Simulation summary

When MgNi2P2 in I4/mmm is calculated with r2SCAN, the volume per atom is 13.1 Å³/atom.
When LiCuFe4O8 in P43212, tetragonal is calculated with r²SCAN+U, the volume per atom is 10.2 Å³/atom.
When Mg8Cd8Zn15PtTe32 in P-4, tetragonal is calculated with HSEsol, the volume per atom is 30.6 Å³/atom.
When V3WO8 in Cmmm is calculated with r2SCAN, the volume per atom is 10.3 Å³/atom.